Calculated properties

MnPSr (space group P4/nmm, #129) / DFT (LDA) / average volume per atom: 20.7 Å³ per atom
lead(II) sulfide (space group Amm2, #38), biaxial ε<sub>∥</sub> = +1.5%, (001) plane / DFT-HSE06 / lattice parameter a: 4.179 Å / c lattice constant: 8.511 Å / ρ: 5.910 g/cm3 / nearest-neighbor distance averaged over all atoms: 2.746 Å / shortest Pb nearest-neighbour distance: 2.737 Å / distance from Pb to its farthest first-shell neighbor: 3.236 Å [measured: unstrained PbS (cubic, Fm-3m): density = 7.59 g/cm³ (293 K)]
Cd<sub>4</sub>MnRh<sub>2</sub> (space group P4/mmm, #123) / optB88-vdW / net magnetization: 0.00 μ_B/atom
La2Pd3CuSi4 (space group P-4m2) / DFT-r2SCAN / ρ: 7.087 g/cm3 / nearest-neighbor distance averaged over all atoms: 2.621 Å / lattice parameter a: 4.257 Å / c lattice constant: 9.997 Å / average Si-site bond length (first coordination sphere): 2.470 Å
NbO<sub>3</sub>Pb (space group Pm-3m, #221) / DFT-PBEsol / average volume per atom: 13.2 Å³ per atom
SSe<sub>6</sub>TeW<sub>4</sub> (space group P1, #1) / rVV10 / average volume per atom: 22.7 Å³ per atom
SnTe<sub>10</sub>Zr (space group Amm2, #38), under 8 GPa pressure / r2SCAN+rVV10 / lattice parameter a: 12.48 Å / unit-cell edge length b: 3.845 Å / c lattice constant: 14.04 Å / ρ: 7.321 g/cm3 / nearest-neighbor distance averaged over all atoms: 2.935 Å / shortest Te nearest-neighbour distance: 2.871 Å
Eu<sub>2</sub>H<sub>6</sub>Mn (space group P-3m1, #164) / DFT-PBEsol / softest optical mode frequency at q = 0 (negative if unstable): 104.0 cm^-1
C<sub>2</sub>Mn<sub>6</sub>O (space group P-42<sub>1</sub>m, #113) / DFT-r2SCAN / DOS near E<sub>F</sub> (about ±0.4 eV): 0.449 states/eV per atom / spin polarisation in the vicinity of the Fermi level: -9.26 % / largest local spin magnetic moment μ<sub>spin</sub>: 3.421 Bohr magnetons / ΔE relative to the P42/mnm configuration: -5.602 meV atom⁻¹
Mg2Fe3Al (space group R-3m) / PET-OMat-S (machine-learned potential) / VRH shear modulus G: 56.90 GPa / polycrystalline Young's modulus (Hill): 141.0 GPa / single-crystal elastic constant C11: 171.2 GPa / single-crystal elastic constant C12: 58.15 GPa / single-crystal elastic constant C13: 44.95 GPa / single-crystal elastic constant C33: 171.9 GPa
CrCsTe<sub>2</sub> (space group R3m, #160), under 0.5 GPa pressure / DFT-PBEsol / volume strain ε<sub>V</sub>: -1.315 %
Zn2GaAl3O8 (space group Cm) / MACE-MPA-0 (machine-learned potential) / heat of formation: -2.45 eV/atom
Al<sub>4</sub>PdPt<sub>5</sub>Sr<sub>2</sub> (space group Cmmm, #65) / PET-OMat-S (machine-learned potential) (remark: without LO-TO splitting) / maximum zone-center phonon frequency (no LO-TO splitting): 385 cm^-1
Au<sub>2</sub>Nb<sub>3</sub> (space group I4/mmm, #139) / SOGGA / heat of formation: -0.19 eV/atom
Fe<sub>3</sub>NiPd<sub>2</sub> (space group C2/m, #12), under 9 GPa pressure / WC / DOS near E<sub>F</sub> (about ±0.2 eV): 0.669 states/eV per atom / spin polarisation in the vicinity of the Fermi level: -57.33 % / largest local spin magnetic moment μ<sub>spin</sub>: 2.752 Bohr magnetons
KHCl2 (space group R-3m) / DFT-HSE06 / heat of formation: -1.32 eV/atom
F<sub>5</sub>In<sub>2</sub>Pd (space group P4/mmm, #123), biaxial ε<sub>∥</sub> = +2%, (001) plane / AM05 / DOS near E<sub>F</sub> (about ±0.2 eV): 0.067 states/eV per atom
Cd<sub>4</sub>SSe<sub>3</sub> (space group Pmm2, #25) / WC+SOC / electron effective mass m*: 0.05 m0
Ru3Ir2Co2 (space group R-3m) / BEEF-vdW / net magnetization: 0.43 μ_B/atom
As2S2Se (space group R-3m) / SOGGA (remark: doubtful: it includes the strain energy of another functional's geometry) / heat of formation: -0.11 eV/atom
CdF<sub>6</sub>MgRb<sub>2</sub> (space group Fm-3m, #225), biaxial ε<sub>∥</sub> = -2%, (001) plane / HLE16 (remark: doubtful) / hole effective mass (harmonic mean over directions): 4.564 m0
CHf<sub>2</sub>Se MAX phase, +2.4% biaxial strain parallel to (0001), zero out-of-plane strain / DFT-PBEsol / DOS near E<sub>F</sub> (about ±0.2 eV): 0.181 states/eV per atom / E<sub>strained</sub> − E<sub>unstrained</sub>: 20.54 meV atom⁻¹ / mean biaxial stress (tension positive): 8.760 GPa
Ir4Pt6Ni2CuAu3 (space group P1) / HISS / theoretical VBM–CBM gap: 0.00 eV
AgAsSr (space group Immm, #71) / PET-MAD-S 1.6 (machine-learned potential) (remark: without LO-TO splitting) / maximum zone-center phonon frequency (no LO-TO splitting): 185 cm^-1
Ba3SiAlSn2 (space group Imm2), on the lattice of Ba3GaAlSn2 / HISS+SOC / theoretical VBM–CBM gap: 0.00 eV
Ta<sub>2</sub>Zn (space group Fmmm, #69) / WC / power reflection coefficient at 589 nm: 54.09 % / index of refraction at 589 nm: 3.036 / optical constant k at λ = 589 nm: 3.188 / index of refraction at 193 nm: 1.384 / optical constant k at λ = 193 nm: 2.567
C<sub>4</sub>NbSiTa<sub>2</sub> (space group P3m1, #156) / DFT-PBEsol / softest optical mode frequency at q = 0 (negative if unstable): 66.49 cm^-1
AlSc<sub>6</sub>Zn<sub>5</sub> (space group Cmmm, #65) / DFT-r2SCAN / average volume per atom: 18.7 Å³ per atom
InSb<sub>7</sub>Sc<sub>4</sub>Y<sub>2</sub> (space group R-3m, #166), under 4.5 GPa pressure / SG4 / DOS near E<sub>F</sub> (about ±0.4 eV): 0.320 states/eV per atom
GeMn<sub>2</sub>W (space group P4/mmm, #123) / rSCAN / single-crystal elastic constant C13: 173.2 GPa / single-crystal elastic constant C33: 469.1 GPa / single-crystal elastic constant C44: 81.37 GPa / Voigt-Reuss-Hill Poisson ratio ν<sub>VRH</sub>: 0.324 / v<sub>L</sub> (polycrystal): 5.822 km s⁻¹ / S-wave velocity of the polycrystalline material: 2.971 km s⁻¹
GeSe<sub>6</sub>Sn<sub>2</sub>, two-dimensional (2D) nanosheet, -0.5% in-plane biaxial strain / DFT-r2SCAN / nearest-neighbor distance averaged over all atoms: 2.629 Å / vertical height h between the lowest and highest atoms: 3.209 Å / shortest Sn nearest-neighbour distance: 2.685 Å / distance from Sn to its farthest first-shell neighbor: 2.720 Å
Pd<sub>5</sub>SbSc (space group P4/mmm, #123) / PBEsol+SOC / DOS near E<sub>F</sub> (about ±0.2 eV): 0.213 states/eV per atom